Computed values

Formula & System & Theory & Remark & Result \\
\hline
bare TiN(100) & reaction RuO4 → RuO3* + O* at a full inhibitor layer of isopropanol (bound by iPrOH → C3H7O* + ½ H2; 5.0 per nm²), less one molecule per cell,, 1.78 nm² cell, gas at 10 Pa & transition-state theory on optB88-vdW//r2SCAN+rVV10 & not checked against measurements; from a constrained structure, not a true saddle; its electronic state is in doubt; with estimated vibrations & decadic logarithm of the reaction probability per incident molecule at 250 °C 0.0 \\
NH$_{2}$/NH-terminated amorphous Si$_{3}$N$_{4}$ (4.3 NH$_{2}$/nm², 4.3 NH/nm²) & reaction N-H* + Mo(NMe2)4 → N-Mo(NMe2)3* + HNMe2 (Mo(NMe2)4 = tetrakis(dimethylamido)molybdenum), 1.16 nm² slab cell, gas phase at 10 Pa & transition-state theory on r2SCAN+rVV10 & this method missed its lab check on sticking probabilities; its edge-sharing tetrahedra may be unusually reactive; one patch of a glass that a learned potential made; the slab has a lower form & decadic logarithm of the reaction probability per incident molecule at 250 °C -5.7 \\
gas-phase reaction Al(CH3CH(CH3)O)(CH3)2 + SiCl(OSiH3)3 → Al(CH3)2Cl + Si(OSiH3)3(OCH(CH3)2) & second reactant: a molecular model of a chloride; surface modeled: silica & transition-state theory with Eckart tunneling on ωB97M-V//ωB97X-D3(BJ) & not checked against measurements; overstated, as the saddle lies below the reactants & decadic logarithm of the fraction of reactive collisions in the infinite-pressure limit at 100 °C -5.4; decadic logarithm of the fraction of reactive collisions in the infinite-pressure limit at 200 °C -6.2; decadic logarithm of the fraction of reactive collisions in the infinite-pressure limit at 300 °C -6.6; decadic logarithm of the fraction of reactive collisions in the infinite-pressure limit at 400 °C -6.8 \\
reaction of Zn(C$_{2}$H$_{5}$)$_{2}$ with HCl to form Zn(C$_{2}$H$_{5}$)Cl and C$_{2}$H$_{6}$ in the gas phase & - & transition-state theory with Eckart tunneling on ωB97M-V//ωB97X-D3(BJ) & this method missed its lab check on rates & decadic logarithm of the fraction of reactive collisions in the infinite-pressure limit at 100 °C -7.3; decadic logarithm of the fraction of reactive collisions in the infinite-pressure limit at 200 °C -6.6; decadic logarithm of the fraction of reactive collisions in the infinite-pressure limit at 300 °C -6.2; decadic logarithm of the fraction of reactive collisions in the infinite-pressure limit at 400 °C -5.8 \\
bare W(110) & reaction Hf(NMe2)4 → C8H23HfN4* + H* (by C-H scission; Hf(NMe2)4 = tetrakis(dimethylamido)hafnium) at a full inhibitor layer of CF3COOH (bound by CF3COOH → C2OF3* + O* + ½ H2; 3.4 per nm²), 1.48 nm² cell, gas at 10 Pa & transition-state theory on r2SCAN+rVV10 & not checked against measurements; from a constrained structure, not a true saddle; with estimated vibrations & decadic logarithm of the reaction probability per incident molecule at 250 °C 0.0 \\
clean ruthenium (0001) surface & reaction Hf(NO3)4 → HfN4O12* (with its ring open) at a full inhibitor layer of bis(dimethylamino)dimethylsilane (bound by SiMe2(NMe2)2 → SiC6H17N2* + ½ H2; 1.9 per nm²), less one molecule per cell,, 1.57 nm² slab cell, gas phase at 10 Pa & transition-state theory on optB88-vdW//r2SCAN+rVV10 & not checked against measurements; an upper limit; with estimated vibrations & decadic logarithm of the reaction probability per incident molecule at 250 °C 0.0 \\
gas-phase ligand exchange Si(CH3)3(N(CH3)2) + BH3 → SiH(CH3)3 + BH2N(CH3)2 & - & transition-state theory with Eckart tunneling on ωB97M-V//ωB97X-D3(BJ) & not checked against measurements; overstated, as the saddle lies below the reactants & decadic logarithm of the fraction of reactive collisions in the infinite-pressure limit at 100 °C -1.5; decadic logarithm of the fraction of reactive collisions in the infinite-pressure limit at 200 °C -2.4; decadic logarithm of the fraction of reactive collisions in the infinite-pressure limit at 300 °C -2.9; decadic logarithm of the fraction of reactive collisions in the infinite-pressure limit at 400 °C -3.3 \\
the gas-phase abstraction SiHCl3 + CH3 → SiCl3 + CH4 & - & transition-state theory with Eckart tunneling on ωB97M-V//ωB97X-D3(BJ) & - & decadic logarithm of the fraction of reactive collisions in the infinite-pressure limit at 100 °C -6.5; decadic logarithm of the fraction of reactive collisions in the infinite-pressure limit at 200 °C -5.9; decadic logarithm of the fraction of reactive collisions in the infinite-pressure limit at 300 °C -5.4; decadic logarithm of the fraction of reactive collisions in the infinite-pressure limit at 400 °C -5.1 \\